An In atom (neighbours O at 2.07, 2.07, 2.15, 2.15 and 2.29 Å; nearest metal In at 3.24 Å; 2.43 Å from the defect) at an O vacancy (charge +2; the missing O was bonded to 3 In; nearest metals In at 2.4 Å, In at 2.6 Å, In at 2.8 Å, In at 3.8 Å and In at 3.9 Å) in amorphous In2O3 was studied in HSE06 on r2SCAN geometries (remark: such values missed their lab check, which had only other elements; a learned potential made the glass), where its quadrupole coupling C_Q of ¹¹⁵In equals -301 MHz and its field-gradient asymmetry η equals 0.75.
An In atom (with a share of the trapped electrons; neighbours O at 2.09, 2.13, 2.21 and 2.22 Å; nearest metal In at 2.84 Å; 2.54 Å from the defect) at interstitial H (charge -1; as a hydroxyl; nearest metals Ga at 2.4 Å, In at 2.5 Å, In at 2.6 Å, Zn at 2.7 Å and In at 3.0 Å) in amorphous In-Ga-Zn-O (In:Ga:Zn = 2:1:1) was studied in r2SCAN (remark: such values missed their lab check, which had only other elements; a learned potential made the glass; it may ionize in a larger cell; metals trap two of the electrons, and in HSE06 such forms are almost never as stable as charge +1), where its quadrupole coupling C_Q of ¹¹⁵In equals 207 MHz and its field-gradient asymmetry η equals 0.72.
An In atom (bonded to 5 O; 3.83 Å from the defect) at an O vacancy (charge +2; the missing O was bonded to 1 Ga and 2 Zn; nearest metals Zn at 2.4 Å, Zn at 2.5 Å, Ga at 2.7 Å, In at 2.9 Å and Ga at 3.4 Å) in amorphous In-Ga-Zn-O (In:Ga:Zn = 5:1:3) was studied in r2SCAN (remark: such values missed their lab check, which had only other elements; a learned potential made the glass; the sign means little, as η is near 1), where its quadrupole coupling C_Q of ¹¹⁵In equals -235 MHz and its field-gradient asymmetry η equals 0.91.
Within HSE06 on r2SCAN geometries, an In atom (bonded to 6 O; 3.51 Å from the defect) at interstitial H (charge -1; as a hydroxyl; nearest metals Zn at 2.4 Å, Zn at 2.5 Å, In at 2.6 Å, In at 2.6 Å and In at 3.1 Å) in amorphous In-Ga-Zn-O (In:Ga:Zn = 5:1:6) (remark: such values missed their lab check, which had only other elements; a learned potential made the glass; it may ionize in a larger cell; metals trap two of the electrons, and in HSE06 such forms are almost never as stable as charge +1; includes a lasting rearrangement of the glass) is found to have a quadrupole coupling C_Q of ¹¹⁵In of 172 MHz.
An In atom (bonded to 4 O at 1.99 to 2.12 Å) in amorphous In-Ga-Zn-O (In:Ga:Zn = 2:2:1) (defect-free, quenched sample 8) was studied in LAK on r2SCAN geometries (remark: such values missed their lab check, which had only other elements; a learned potential made the glass; the sign means little, as η is near 1), where its quadrupole coupling C_Q of ¹¹⁵In equals -337 MHz.
Within LAK on r2SCAN geometries, an In atom (bonded to 6 O at 2.10 to 2.30 Å) in amorphous InGaZnO4 (cooled at 270 K/ps) (defect-free, quenched sample 1) (remark: such values missed their lab check, which had only other elements; a learned potential made the glass) is found to have a quadrupole coupling C_Q of ¹¹⁵In of 191 MHz.
Within r2SCAN, an In atom (bonded to 4 O and 1 H; to 5 O without the defect; 1.80 Å from the defect) at an O vacancy holding two H (charge 0; as two H on metals; the missing O was bonded to 3 In and 1 Zn; nearest metals In at 2.1 Å, Zn at 2.3 Å, In at 2.5 Å, In at 2.6 Å and Zn at 3.4 Å) in amorphous In-Ga-Zn-O (In:Ga:Zn = 1:1:2) (remark: such values missed their lab check, which had only other elements; a learned potential made the glass; includes a lasting rearrangement of the glass) is found to have a quadrupole coupling C_Q of ¹¹⁵In of -198 MHz and a field-gradient asymmetry η of 0.14.
An In atom (bonded to 6 O; 3.97 Å from the defect) at an O vacancy holding one H (charge +1; as H on metal; the missing O was bonded to 3 Ga; nearest metals Ga at 1.9 Å, Ga at 2.1 Å, Ga at 2.3 Å, In at 3.0 Å and Ga at 3.4 Å) in amorphous In-Ga-O with In:Ga = 1:5 was studied in HSE06 on r2SCAN geometries (remark: such values missed their lab check, which had only other elements; a learned potential made the glass), where its quadrupole coupling C_Q of ¹¹⁵In equals -210 MHz.
Within LAK on r2SCAN geometries, an In atom (bonded to 5 O; to 6 O without the defect; 2.75 Å from the defect) at interstitial H (charge -1; as H on metal; nearest metals Zn at 1.6 Å, Zn at 1.9 Å, In at 2.7 Å, Zn at 2.9 Å and Zn at 2.9 Å) in amorphous In-Zn-O with In:Zn = 1:3 (remark: such values missed their lab check, which had only other elements; a learned potential made the glass; usually not the lowest form at this charge; includes a lasting rearrangement of the glass; the sign means little, as η is near 1) is found to have a quadrupole coupling C_Q of ¹¹⁵In of 308 MHz.
Within r2SCAN with semicore states, an In atom (bonded to 5 O at 2.06 to 2.35 Å) in amorphous In-Ga-Zn-O (In:Ga:Zn = 3:1:1) (defect-free, quenched sample 4) (remark: such values missed their lab check, which had only other elements; a learned potential made the glass) is found to have a quadrupole coupling C_Q of ¹¹⁵In of -314 MHz.
Within LAK on r2SCAN geometries, an In atom (bonded to 5 O; 3.41 Å from the defect) at interstitial H (charge -1; as H on metal; nearest metals Ga at 1.7 Å, In at 1.9 Å, Zn at 2.2 Å, Ga at 3.0 Å and In at 3.4 Å) in amorphous In-Ga-Zn-O (In:Ga:Zn = 3:1:2) (remark: such values missed their lab check, which had only other elements; a learned potential made the glass; the structure isn't a minimum in HSE06; usually not the lowest form at this charge; the sign means little, as η is near 1) is found to have a quadrupole coupling C_Q of ¹¹⁵In of 185 MHz.
Within HSE06 on r2SCAN geometries, an In atom (bonded to 6 O; 2.46 Å from the defect) at interstitial H (charge -1; as a hydroxyl; nearest metals In at 2.4 Å, In at 2.5 Å, In at 2.6 Å, In at 2.9 Å and In at 3.1 Å) in amorphous In-Ga-Zn-O (In:Ga:Zn = 10:1:1) (remark: such values missed their lab check, which had only other elements; a learned potential made the glass; it may ionize in a larger cell; metals trap two of the electrons, and in HSE06 such forms are almost never as stable as charge +1; the sign means little, as η is near 1) is found to have a quadrupole coupling C_Q of ¹¹⁵In of 161 MHz.
An In atom (bonded to 4 O and 1 H; to 5 O without the defect; 1.93 Å from the defect) at an O vacancy holding one H (charge +1; as H on metal; the missing O was bonded to 4 In; nearest metals In at 1.9 Å, In at 2.2 Å, In at 2.5 Å, Zn at 2.9 Å and In at 2.9 Å) in amorphous In-Zn-O with In:Zn = 1:2 was studied in LAK on r2SCAN geometries (remark: such values missed their lab check, which had only other elements; a learned potential made the glass), where its quadrupole coupling C_Q of ¹¹⁵In equals 276 MHz.
An In atom (bonded to 6 O at 2.08 to 2.42 Å) in amorphous In-Ga-O with In:Ga = 1:1 (defect-free, quenched sample 4) was studied in LAK on r2SCAN geometries (remark: such values missed their lab check, which had only other elements; a learned potential made the glass), where its quadrupole coupling C_Q of ¹¹⁵In equals -267 MHz.
Within LAK on r2SCAN geometries, an In atom (bonded to 4 O; 3.72 Å from the defect) at interstitial H (charge -1; as H on metal; nearest metals In at 1.9 Å, In at 2.0 Å, In at 3.2 Å, In at 3.4 Å and In at 3.5 Å) in amorphous In-Ga-O with In:Ga = 3:1 (remark: such values missed their lab check, which had only other elements; a learned potential made the glass; usually not the lowest form at this charge) is found to have a quadrupole coupling C_Q of ¹¹⁵In of -344 MHz.
An In atom (bonded to 5 O at 2.04 to 2.22 Å) in amorphous In-Ga-Zn-O (In:Ga:Zn = 4:1:1) (defect-free, quenched sample 3) was studied in r2SCAN (remark: such values missed their lab check, which had only other elements; a learned potential made the glass), where its quadrupole coupling C_Q of ¹¹⁵In equals -301 MHz and its field-gradient asymmetry η equals 0.56.
An In atom (bonded to 6 O at 2.05 to 2.60 Å) in amorphous In-Ga oxide (In:Ga = 2:1) (defect-free, quenched sample 2) was studied in r2SCAN with semicore states (remark: such values missed their lab check, which had only other elements; a learned potential made the glass), where its quadrupole coupling C_Q of ¹¹⁵In equals -374 MHz.
An In atom (bonded to 5 O at 2.03 to 2.23 Å) in amorphous In-Ga-Zn-O (In:Ga:Zn = 2:1:2) (defect-free, quenched sample 4) was studied in r2SCAN (remark: such values missed their lab check, which had only other elements; a learned potential made the glass), where its quadrupole coupling C_Q of ¹¹⁵In equals -159 MHz and its field-gradient asymmetry η equals 0.37.
Within HSE06 on r2SCAN geometries, an In atom (neighbours O at 2.07, 2.09, 2.18 and 2.27 Å; H at 1.79 Å; nearest metal Ga at 3.04 Å; 1.79 Å from the defect) at interstitial H (charge -1; as H on metal; nearest metals In at 1.8 Å, In at 2.1 Å, Ga at 2.9 Å, In at 3.0 Å and Ga at 3.4 Å) in amorphous In-Ga-Zn-O (In:Ga:Zn = 2:3:1) (remark: such values missed their lab check, which had only other elements; a learned potential made the glass; usually not the lowest form at this charge) is found to have a quadrupole coupling C_Q of ¹¹⁵In of 368 MHz and a field-gradient asymmetry η of 0.35.
Within r2SCAN, an In atom (bonded to 6 O; 2.77 Å from the defect) at interstitial H (charge +1; as a hydroxyl; nearest metals In at 2.7 Å, Ga at 2.7 Å, In at 2.8 Å, In at 2.8 Å and Ga at 3.2 Å) in amorphous In-Ga-Zn-O (In:Ga:Zn = 4:2:3) (remark: such values missed their lab check, which had only other elements; a learned potential made the glass) is found to have a quadrupole coupling C_Q of ¹¹⁵In of -204 MHz and a field-gradient asymmetry η of 0.81.
An In atom (bonded to 5 O; 3.57 Å from the defect) at interstitial H (charge +1; as a hydroxyl; nearest metals In at 2.4 Å, In at 2.5 Å, In at 2.6 Å, In at 2.8 Å and In at 3.3 Å) in amorphous In-Zn-O with In:Zn = 5:1 was studied in r2SCAN (remark: such values missed their lab check, which had only other elements; a learned potential made the glass), where its quadrupole coupling C_Q of ¹¹⁵In equals 258 MHz and its field-gradient asymmetry η equals 0.60.
An In atom (bonded to 5 O; to 6 O without the defect; 3.71 Å from the defect) at an O vacancy holding one H (charge +1; as H on metal; the missing O was bonded to 3 In and 1 Ga; nearest metals In at 1.9 Å, In at 2.5 Å, In at 2.6 Å, Ga at 2.7 Å and Zn at 3.0 Å) in amorphous In-Ga-Zn oxide (In:Ga:Zn = 1:2:1) was studied in r2SCAN (remark: such values missed their lab check, which had only other elements; a learned potential made the glass; includes a lasting rearrangement of the glass), where its quadrupole coupling C_Q of ¹¹⁵In equals -216 MHz and its field-gradient asymmetry η equals 0.80.
Within r2SCAN with semicore states, an In atom (bonded to 4 O at 2.01 to 2.12 Å) in amorphous In-Ga-Zn-O (In:Ga:Zn = 1:3:2) (defect-free, quenched sample 1) (remark: such values missed their lab check, which had only other elements; a learned potential made the glass) is found to have a quadrupole coupling C_Q of ¹¹⁵In of -312 MHz.
Within r2SCAN, an In atom (neighbours O at 2.05, 2.21, 2.24 and 2.30 Å; H at 1.72 Å; nearest metal Zn at 3.02 Å; 1.72 Å from the defect) at an O vacancy holding two H (charge 0; as two H on metals; the missing O was bonded to 1 In, 1 Ga and 2 Zn; nearest metals Ga at 1.8 Å, Zn at 1.8 Å, Zn at 2.5 Å, In at 2.9 Å and Zn at 3.5 Å) in amorphous In-Ga-Zn-O (In:Ga:Zn = 1:3:6) (remark: such values missed their lab check, which had only other elements; a learned potential made the glass; includes a lasting rearrangement of the glass) is found to have a quadrupole coupling C_Q of ¹¹⁵In of -566 MHz and a field-gradient asymmetry η of 0.70.